Relaxed structures from a DFT study of NH2 adsorbed on hydroxylated α-Al2O3(0001), with 5.1 terminal OH and 5.1 bridging OH per nm²

They can include metastable forms and reference structures, such as a clean host or a free molecule. Learned potentials proposed many of the starting structures, and made any amorphous part.

A slab (Al56H30NO98, net moment 1 μB), relaxed in r2SCAN+rVV10 with the first 56 atoms held:
185
Lattice="12.5758 0 0 -6.2879 10.891 0 0 0 29" pbc="T T F"
H 12.078 0.426 5.001
H 7.579 1.984 5.002
H 3.086 3.545 5.004
H -1.402 5.098 5.001
H 6.686 6.653 5.001
H 2.189 8.203 5
H -2.3 9.76 5
O 7.993 1.371 5.608
O 3.509 2.935 5.607
O -0.982 4.489 5.608
O 7.103 6.043 5.608
O 2.608 7.595 5.608
O -1.886 9.149 5.608
O 6.199 10.703 5.608
H 1.772 1.181 7.071
H 9.855 2.739 7.071
H 5.361 4.297 7.069
H 0.868 5.855 7.068
H -3.622 7.409 7.069
H 4.464 8.963 7.069
H -0.028 10.52 7.068
Al 7.934 1.521 7.303
Al 3.443 3.078 7.303
Al -1.048 4.633 7.303
Al 7.036 6.189 7.303
Al 2.545 7.744 7.303
Al -1.947 9.3 7.302
Al 6.138 10.855 7.303
O 1.209 1.086 7.858
O 9.293 2.642 7.858
O 4.803 4.198 7.859
O 0.311 5.755 7.858
O -4.18 7.31 7.858
O 3.904 8.866 7.857
O -0.588 10.422 7.856
O 10.981 0.625 8.012
O 3.784 1.529 8.037
O 6.489 2.181 8.012
O -0.707 3.085 8.038
O 1.997 3.737 8.011
O 7.378 4.64 8.038
O -2.493 5.293 8.012
O 2.887 6.196 8.038
O 5.591 6.848 8.012
O -1.605 7.752 8.038
O 1.1 8.405 8.012
O 6.479 9.307 8.038
O -3.392 9.96 8.012
O 1.988 10.864 8.038
Al 5.336 1.127 8.858
Al 0.845 2.683 8.858
Al 8.929 4.239 8.858
Al 4.438 5.795 8.858
Al -0.054 7.351 8.858
Al -4.545 8.906 8.858
Al 3.539 10.462 8.858
Al 2.733 0.523 9.201
Al 10.815 2.079 9.2
Al 6.321 3.634 9.201
Al 1.835 5.188 9.206
Al -2.655 6.742 9.205
Al 5.425 8.299 9.201
Al 0.935 9.854 9.204
O 4.304 0.076 10.097
O 6.746 0.546 10.129
O 9.604 0.965 10.141
O -0.19 1.637 10.092
O 2.255 2.104 10.124
O 5.115 2.515 10.133
O 7.895 3.194 10.097
O 10.337 3.663 10.129
O 0.623 4.077 10.139
O 3.404 4.749 10.096
O 5.848 5.221 10.123
O 8.709 5.635 10.141
O -1.083 6.301 10.108
O 1.354 6.771 10.134
O 4.217 7.191 10.14
O 7 7.859 10.099
O -3.134 8.325 10.131
O -0.272 8.742 10.143
O 2.507 9.414 10.104
O 4.947 9.884 10.126
O -4.764 10.297 10.137
Al 12.561 0.009 10.938
Al 8.064 1.565 10.949
Al -1.808 9.335 10.95
Al 3.578 3.116 10.962
Al -0.908 4.67 10.965
Al 7.166 6.228 10.953
Al 2.679 7.776 10.965
Al 5.4 1.034 11.458
Al 0.918 2.597 11.461
Al 8.999 4.151 11.455
Al 4.496 5.699 11.463
Al 0.027 7.232 11.483
Al -4.478 8.81 11.458
Al 3.602 10.366 11.456
O 8.358 0.073 12.288
O 11.214 0.494 12.278
O 1.084 0.957 12.299
O 3.872 1.631 12.276
O 6.73 2.04 12.287
O 9.164 2.516 12.313
O -0.633 3.19 12.262
O 2.228 3.587 12.289
O 4.696 4.055 12.273
O 7.464 4.746 12.27
O -2.255 5.158 12.294
O 2.966 6.311 12.278
O 5.829 6.717 12.29
O 8.27 7.186 12.33
O -1.52 7.846 12.288
O 1.336 8.273 12.305
O 3.776 8.747 12.327
O 6.557 9.407 12.27
O -3.153 9.819 12.287
O -0.71 10.293 12.321
O 0.208 5.612 12.362
Al 2.661 0.529 13.195
Al 10.739 2.089 13.181
Al 6.241 3.635 13.192
Al -2.734 6.734 13.22
Al 5.342 8.297 13.208
Al 0.857 9.854 13.216
Al 1.814 5.143 13.339
Al -1.745 9.241 13.548
Al -6.244 10.822 13.523
Al 8.134 1.471 13.552
Al 3.636 3.071 13.57
Al -0.833 4.57 13.564
Al 7.229 6.135 13.557
Al 2.748 7.683 13.563
O 6.988 0.419 14.426
O 9.698 1.074 14.382
O 2.516 1.94 14.407
O 5.203 2.622 14.376
O -2.017 3.527 14.403
O 0.656 4.12 14.445
O 6.079 5.077 14.392
O 8.784 5.736 14.391
O 1.592 6.655 14.442
O 4.305 7.289 14.391
O -2.902 8.197 14.423
O -0.195 8.851 14.393
O 5.2 9.758 14.399
O -4.701 10.414 14.354
O -0.31 1.553 14.518
O 3.256 4.615 14.47
O -2.11 10.824 14.546
O 7.767 3.062 14.551
O -1.219 6.176 14.573
O 6.881 7.724 14.602
O 2.398 9.293 14.598
Al 5.517 1.07 15.094
Al 9.113 4.182 15.105
Al 4.557 5.667 15.053
Al 0.138 7.3 15.123
Al -4.356 8.874 15.085
Al 3.76 10.417 15.108
H 11.585 1.483 15.205
Al 1.147 2.618 15.225
H 7.155 3.002 15.301
H 6.247 7.606 15.328
H -2.646 10.704 15.347
H -1.785 6.078 15.355
H 1.799 9.197 15.355
H 2.594 4.253 15.869
O 2.087 3.67 16.539
H 1.315 0.376 16.743
N 0.822 1.287 16.724
O 5.335 1.189 16.797
O 9.037 4.31 16.811
O 4.593 5.75 16.779
O 0.064 7.437 16.828
O -4.348 9.3 16.762
O 3.869 10.652 16.812
H 2.773 3.249 17.072
H 5.261 5.261 17.258
H 5.727 0.556 17.398
H 0.032 1.222 17.369
H 9.307 3.609 17.401
H 0.558 6.841 17.391
H -3.959 8.752 17.444
H 4.139 9.93 17.381

A slab (Al56H30NO98, net moment 1 μB), relaxed in r2SCAN+rVV10 with the first 56 atoms held:
185
Lattice="12.5758 0 0 -6.2879 10.891 0 0 0 29" pbc="T T F"
H 12.078 0.426 5.001
H 7.579 1.984 5.002
H 3.086 3.545 5.004
H -1.402 5.098 5.001
H 6.686 6.653 5.001
H 2.189 8.203 5
H -2.3 9.76 5
O 7.993 1.371 5.608
O 3.509 2.935 5.607
O -0.982 4.489 5.608
O 7.103 6.043 5.608
O 2.608 7.595 5.608
O -1.886 9.149 5.608
O 6.199 10.703 5.608
H 1.772 1.181 7.071
H 9.855 2.739 7.071
H 5.361 4.297 7.069
H 0.868 5.855 7.068
H -3.622 7.409 7.069
H 4.464 8.963 7.069
H -0.028 10.52 7.068
Al 7.934 1.521 7.303
Al 3.443 3.078 7.303
Al -1.048 4.633 7.303
Al 7.036 6.189 7.303
Al 2.545 7.744 7.303
Al -1.947 9.3 7.302
Al 6.138 10.855 7.303
O 1.209 1.086 7.858
O 9.293 2.642 7.858
O 4.803 4.198 7.859
O 0.311 5.755 7.858
O -4.18 7.31 7.858
O 3.904 8.866 7.857
O -0.588 10.422 7.856
O 10.981 0.625 8.012
O 3.784 1.529 8.037
O 6.489 2.181 8.012
O -0.707 3.085 8.038
O 1.997 3.737 8.011
O 7.378 4.64 8.038
O -2.493 5.293 8.012
O 2.887 6.196 8.038
O 5.591 6.848 8.012
O -1.605 7.752 8.038
O 1.1 8.405 8.012
O 6.479 9.307 8.038
O -3.392 9.96 8.012
O 1.988 10.864 8.038
Al 5.336 1.127 8.858
Al 0.845 2.683 8.858
Al 8.929 4.239 8.858
Al 4.438 5.795 8.858
Al -0.054 7.351 8.858
Al -4.545 8.906 8.858
Al 3.539 10.462 8.858
Al 2.732 0.518 9.204
Al 10.818 2.079 9.201
Al 6.324 3.635 9.199
Al 1.83 5.19 9.2
Al -2.656 6.744 9.206
Al 5.43 8.298 9.205
Al 0.934 9.855 9.201
O 4.303 0.079 10.104
O 6.744 0.549 10.126
O 9.609 0.962 10.137
O -0.187 1.632 10.098
O 2.255 2.102 10.129
O 5.112 2.521 10.141
O 7.894 3.193 10.092
O 10.339 3.66 10.124
O 0.624 4.071 10.133
O 3.404 4.75 10.096
O 5.846 5.218 10.129
O 8.708 5.633 10.139
O -1.087 6.305 10.097
O 1.356 6.777 10.122
O 4.218 7.191 10.141
O 7.002 7.856 10.108
O -3.137 8.327 10.134
O -0.274 8.748 10.14
O 2.508 9.415 10.099
O 4.95 9.88 10.131
O -4.763 10.297 10.143
Al 12.565 0 10.95
Al 8.07 1.565 10.938
Al 3.573 3.121 10.949
Al -0.913 4.672 10.962
Al 7.177 6.226 10.965
Al 2.675 7.783 10.953
Al -1.812 9.332 10.964
Al 5.399 1.031 11.456
Al 0.909 2.59 11.457
Al 9.003 4.153 11.46
Al 4.508 5.707 11.455
Al 0.004 7.255 11.463
Al -4.464 8.788 11.482
Al 3.606 10.366 11.458
O 8.353 0.072 12.27
O 11.22 0.484 12.287
O 1.087 0.958 12.322
O 3.867 1.629 12.288
O 6.722 2.05 12.279
O 9.169 2.513 12.299
O -0.62 3.187 12.276
O 2.238 3.596 12.287
O 4.673 4.072 12.313
O 7.452 4.746 12.262
O -2.264 5.143 12.29
O 0.205 5.611 12.273
O 2.972 6.302 12.271
O 5.829 6.714 12.294
O -1.525 7.866 12.279
O 1.338 8.273 12.29
O 3.779 8.742 12.33
O 6.565 9.402 12.288
O -3.155 9.829 12.304
O -0.715 10.303 12.327
O 8.292 7.168 12.362
Al 2.653 0.519 13.216
Al 10.745 2.085 13.195
Al 6.248 3.645 13.181
Al 1.75 5.191 13.191
Al 5.35 8.29 13.22
Al 0.851 9.853 13.208
Al -2.677 6.699 13.338
Al 8.128 1.487 13.523
Al 6.339 10.797 13.547
Al 3.643 3.026 13.552
Al -0.855 4.627 13.57
Al 7.251 6.126 13.563
Al 2.737 7.691 13.557
Al -1.744 9.239 13.562
O 6.997 0.423 14.399
O 9.671 1.079 14.354
O 2.497 1.975 14.426
O 5.207 2.63 14.382
O -1.976 3.495 14.407
O 0.712 4.178 14.376
O 6.068 5.083 14.403
O 8.74 5.676 14.444
O 1.588 6.633 14.392
O 4.292 7.292 14.391
O -2.899 8.211 14.442
O -0.186 8.845 14.391
O 5.182 9.753 14.424
O -4.687 10.407 14.393
O -0.313 1.489 14.546
O 7.775 3.109 14.518
O -1.236 6.171 14.47
O 3.276 4.618 14.551
O 6.866 7.732 14.573
O 2.39 9.28 14.601
O -2.093 10.849 14.597
Al 5.556 1.082 15.108
Al 1.026 2.626 15.094
Al 4.621 5.737 15.105
Al 0.066 7.223 15.053
Al -4.354 8.856 15.123
Al 3.728 10.43 15.084
H 7.095 3.036 15.207
Al 9.231 4.174 15.223
H 11.726 1.369 15.346
H 2.663 4.558 15.301
H 1.756 9.162 15.328
H 6.3 7.634 15.355
H -2.693 10.753 15.354
H -1.897 5.808 15.865
O -2.403 5.226 16.538
H 9.384 1.93 16.741
N 8.906 2.848 16.727
O 5.662 1.315 16.812
O 0.845 2.744 16.798
O 4.548 5.864 16.811
O 0.103 7.307 16.778
O -4.427 8.992 16.828
O 3.73 10.857 16.761
H -1.715 4.805 17.069
H 0.771 6.817 17.258
H 5.936 0.593 17.38
H 1.238 2.11 17.397
H 8.132 2.805 17.392
H 4.818 5.162 17.4
H -3.933 8.396 17.39
H 4.114 10.309 17.447

A slab (Al56H30NO98, net moment 1 μB), relaxed in r2SCAN+rVV10 with the first 56 atoms held:
185
Lattice="12.5758 0 0 -6.2879 10.891 0 0 0 29" pbc="T T F"
H 12.078 0.426 5.001
H 7.579 1.984 5.002
H 3.086 3.545 5.004
H -1.402 5.098 5.001
H 6.686 6.653 5.001
H 2.189 8.203 5
H -2.3 9.76 5
O 7.993 1.371 5.608
O 3.509 2.935 5.607
O -0.982 4.489 5.608
O 7.103 6.043 5.608
O 2.608 7.595 5.608
O -1.886 9.149 5.608
O 6.199 10.703 5.608
H 1.772 1.181 7.071
H 9.855 2.739 7.071
H 5.361 4.297 7.069
H 0.868 5.855 7.068
H -3.622 7.409 7.069
H 4.464 8.963 7.069
H -0.028 10.52 7.068
Al 7.934 1.521 7.303
Al 3.443 3.078 7.303
Al -1.048 4.633 7.303
Al 7.036 6.189 7.303
Al 2.545 7.744 7.303
Al -1.947 9.3 7.302
Al 6.138 10.855 7.303
O 1.209 1.086 7.858
O 9.293 2.642 7.858
O 4.803 4.198 7.859
O 0.311 5.755 7.858
O -4.18 7.31 7.858
O 3.904 8.866 7.857
O -0.588 10.422 7.856
O 10.981 0.625 8.012
O 3.784 1.529 8.037
O 6.489 2.181 8.012
O -0.707 3.085 8.038
O 1.997 3.737 8.011
O 7.378 4.64 8.038
O -2.493 5.293 8.012
O 2.887 6.196 8.038
O 5.591 6.848 8.012
O -1.605 7.752 8.038
O 1.1 8.405 8.012
O 6.479 9.307 8.038
O -3.392 9.96 8.012
O 1.988 10.864 8.038
Al 5.336 1.127 8.858
Al 0.845 2.683 8.858
Al 8.929 4.239 8.858
Al 4.438 5.795 8.858
Al -0.054 7.351 8.858
Al -4.545 8.906 8.858
Al 3.539 10.462 8.858
Al 2.733 0.52 9.206
Al 10.818 2.075 9.204
Al 6.324 3.632 9.201
Al 1.834 5.187 9.203
Al -2.657 6.746 9.202
Al 5.427 8.301 9.202
Al 0.932 9.856 9.201
O 4.302 0.081 10.096
O 6.746 0.553 10.119
O 9.607 0.966 10.14
O -0.186 1.636 10.105
O 2.251 2.106 10.13
O 5.115 2.524 10.138
O 7.897 3.193 10.099
O 10.34 3.659 10.131
O 0.625 4.075 10.142
O 3.406 4.747 10.103
O 5.848 5.218 10.131
O 8.709 5.63 10.143
O -1.086 6.3 10.098
O 1.357 6.77 10.13
O 4.218 7.188 10.142
O 6.997 7.859 10.1
O -3.137 8.324 10.124
O -0.275 8.737 10.134
O 2.508 9.416 10.098
O 4.95 9.885 10.13
O -4.769 10.3 10.136
Al 8.063 1.56 10.949
Al -0.91 4.671 10.949
Al 12.568 0.006 10.957
Al 3.577 3.11 10.958
Al 7.171 6.23 10.956
Al 2.677 7.785 10.951
Al -1.813 9.338 10.966
Al 5.392 1.029 11.459
Al 0.922 2.571 11.474
Al 8.994 4.145 11.459
Al 4.507 5.701 11.46
Al 0.01 7.261 11.459
Al -4.473 8.815 11.458
Al 3.61 10.369 11.457
O 8.36 0.074 12.272
O 11.219 0.493 12.288
O 3.861 1.65 12.271
O 6.722 2.042 12.287
O 9.165 2.516 12.321
O -0.621 3.184 12.288
O 2.228 3.607 12.302
O 4.68 4.078 12.327
O 7.458 4.74 12.283
O -2.255 5.156 12.291
O 0.187 5.628 12.323
O 2.971 6.3 12.28
O 5.83 6.715 12.297
O 8.27 7.178 12.319
O -1.519 7.855 12.279
O 1.343 8.265 12.286
O 3.782 8.739 12.32
O 6.561 9.408 12.277
O -3.169 9.808 12.279
O -0.69 10.276 12.265
O 1.104 0.956 12.352
Al 10.731 2.074 13.21
Al 6.245 3.624 13.221
Al 1.758 5.194 13.212
Al -2.727 6.754 13.206
Al 5.354 8.303 13.212
Al 0.849 9.854 13.191
Al 2.726 0.481 13.331
Al 8.12 1.461 13.549
Al -0.861 4.589 13.546
Al -6.234 10.806 13.542
Al 3.646 3.023 13.551
Al 7.245 6.139 13.556
Al 2.75 7.698 13.551
Al -1.755 9.299 13.58
O 6.974 0.407 14.403
O 9.676 1.07 14.383
O 5.19 2.615 14.398
O -2.003 3.53 14.418
O 0.687 4.201 14.405
O 6.095 5.087 14.42
O 8.795 5.729 14.388
O 1.601 6.643 14.412
O 4.304 7.295 14.389
O -2.883 8.173 14.408
O -0.185 8.846 14.373
O 5.179 9.756 14.401
O -4.734 10.413 14.433
O -2.147 10.834 14.431
O 2.49 2.006 14.451
O 3.279 4.631 14.548
O -0.337 1.512 14.56
O 7.757 3.054 14.555
O -1.21 6.177 14.561
O 6.899 7.745 14.572
O 2.385 9.287 14.566
Al 5.424 0.971 15.01
Al 1.011 2.635 15.068
Al 9.11 4.173 15.109
Al 4.64 5.742 15.107
Al 0.145 7.302 15.1
Al -4.298 8.878 15.097
Al 3.733 10.41 15.104
H 11.669 1.391 15.336
H 7.16 2.933 15.31
H 2.726 4.528 15.337
H -1.795 6.091 15.33
H 6.316 7.663 15.343
H 1.776 9.212 15.318
O 5.438 1.058 16.771
O 1.068 2.575 16.803
O 9.044 4.297 16.816
O 4.539 5.831 16.814
O 0.09 7.415 16.81
O -4.358 8.942 16.837
O 3.712 10.59 16.808
H 6.071 0.5 17.228
H 3.915 0.755 17.184
H 2.187 1.35 17.228
H -3.78 10.467 17.22
N 2.87 0.563 17.26
H -3.982 8.218 17.342
H 0.509 3.097 17.377
H 9.322 3.587 17.392
H 5.04 5.24 17.375
H 0.668 6.901 17.371
H 4.104 9.936 17.386
